Simulation summary

ZrSi<sub>2</sub>(010) grown on KPrO<sub>2</sub>(10-14) by r²SCAN+rVV10 (remark: this method failed a lab check: work of separation) => work of separation 2.26 J m⁻²
interface between ZrAg and AlN(000-1) by r²SCAN with HSE06 band edges (remark: this method failed its lab check) => φ<sub>Bn</sub> 2.40 eV, φ<sub>Bp</sub> 3.21 eV
O as an interstitial at the interface of Er3Si5(11-21) on Si(001), 0.42×10¹⁴ per cm² by r²SCAN (remark: an idealized interface; this method failed its lab check) => segregation energy from bulk Si -1.86 eV, dopant energy at the interface relative to that in bulk Er<sub>3</sub>Si<sub>5</sub> -0.88 eV, n-SBH shift relative to the undoped interface -0.06 eV
C2/c Y2SiO5(11-1) on P21/m In6S7(001) by r²SCAN+rVV10 => work of separation 0.68 J m⁻², minimum atom–atom distance between film and substrate 2.15 Å, interface dipole Δ -1.12 eV
TaTe<sub>2</sub>(20-1) grown on Cu<sub>2</sub>WS<sub>4</sub>(001) by r²SCAN+rVV10 => minimum atom–atom distance between film and substrate 3.48 Å, interface dipole Δ -0.05 eV
a-Y<sub>0.7</sub>Sm<sub>0.3</sub>O<sub>1.5</sub> on top of GaAs by r²SCAN with hybrid band edges (remark: a learned potential made the glass; this method failed its lab check; 4f levels left out) => electron tunneling barrier 1.853 eV, hole tunneling barrier 2.492 eV
monolayer MoSe2 on Mo(111) by r²SCAN+rVV10 => unrelaxed work of separation W<sub>sep</sub> 1.681 J m⁻², interfacial separation d<sub>int</sub> 2.071 Å, contact work function 4.025 eV, vacuum level shift on adding the 2D layer 0.489 eV
BaZrO<sub>3</sub>(110) grown on PbTi<sub>3</sub>O<sub>7</sub>(100) by r²SCAN+rVV10 => work of separation 1.06 J m⁻², minimum atom–atom distance between film and substrate 1.84 Å, interface dipole Δ 0.25 eV
MgSiN<sub>2</sub>(100)–Ni(001) interface by r²SCAN+rVV10 with HSE06 band edges => φ<sub>Bn</sub> 3.27 eV
Nb<sub>3</sub>B<sub>2</sub>(100) grown on ZnSnSb<sub>2</sub>(100) by r²SCAN+rVV10 => minimum atom–atom distance between film and substrate 2.13 Å, interface dipole Δ -1.06 eV
BaZrO<sub>3</sub>(100) grown on SrTe(100) by r²SCAN+rVV10 => work of separation 0.63 J m⁻², minimum atom–atom distance between film and substrate 2.65 Å, interface dipole Δ -0.96 eV
Al<sub>x</sub>Ga<sub>1−x</sub>Sb (x = 0.6875)/InAs heterojunction, pseudomorphic on InAs(001) by HSE06 + SOC => electron barrier from Al<sub>0.6875</sub>Ga<sub>0.3125</sub>Sb into InAs -1.361 eV, hole barrier from Al<sub>0.6875</sub>Ga<sub>0.3125</sub>Sb into InAs 0.363 eV, calculated bandgap of Al<sub>0.6875</sub>Ga<sub>0.3125</sub>Sb 1.298 eV, calculated bandgap of InAs 0.300 eV
film of LaMg<sub>2</sub>(111) on LaSeF(10-12) by r²SCAN+rVV10 with HSE06 band edges (remark: this method failed a lab check: a barrier's change between two metals on one substrate) => φ<sub>Bn</sub> -0.10 eV, φ<sub>Bp</sub> 2.55 eV
crystalline Os electrode on a-HfO<sub>2</sub> by r²SCAN (remark: a learned potential made the glass; this method failed its lab check) => EWF 4.443 eV
1L-ZnPS<sub>3</sub>/1L-InSe by r²SCAN+rVV10 with HSE06 band edges (remark: this method failed a lab check: barrier for holes) => hole barrier from InSe into ZnPS<sub>3</sub> 0.305 eV
TiTe<sub>2</sub> contact to ML MoS<sub>2</sub> by r²SCAN+rVV10 with HSE06 band edges (remark: this method failed a lab check: a barrier's change between two contacts, against spectra) => φ<sub>Bn</sub> 0.812 eV, φ<sub>Bp</sub> 1.266 eV
film of VB(001) on WSe<sub>2</sub>(0001) by r²SCAN+rVV10 with HSE06 band edges (remark: this method failed a lab check: a barrier's change between two metals on one substrate) => φ<sub>Bn</sub> 0.39 eV, φ<sub>Bp</sub> 1.02 eV
Ru on CdSe(000-1) by r²SCAN => specific interface energy γ<sub>i</sub> 1.48 J m⁻²
Ir(111) on NiGe(111) (MnP structure) by r²SCAN+rVV10 => equilibrium interface separation d<sub>eq</sub> 1.99 Å
Al substituting for Si at the C49-TiSi<sub>2</sub>(021)/Si(110) interface, 0.6·10¹⁴ at./cm² by r²SCAN (remark: the contact is strongly strained; the reference site may not be converged; an idealized interface; this method failed its lab check) => segregation energy from bulk Si -1.16 eV, E<sub>seg</sub> (bulk C49-TiSi<sub>2</sub> → interface) -0.05 eV
BaF<sub>2</sub>(111)–Bi(0001) interface by r²SCAN+rVV10 with HSE06 band edges => φ<sub>Bn</sub> 3.65 eV
SrH<sub>2</sub>(001)/hexagonal ZnS(10-10) [4H polytype] junction by r²SCAN+rVV10 with HSE06 band edges => hole barrier from SrH<sub>2</sub> into ZnS -0.87 eV, electron barrier from ZnS into SrH<sub>2</sub> -0.11 eV
La<sub>2</sub>O<sub>3</sub>(0001)–In(101) interface by r²SCAN+rVV10 => equilibrium interface separation d<sub>eq</sub> 2.52 Å
interface between Pd<sub>2</sub>Ge and GaN(000-1) by r²SCAN with HSE06 band edges (remark: this method failed its lab check) => φ<sub>Bn</sub> 2.12 eV, φ<sub>Bp</sub> 1.03 eV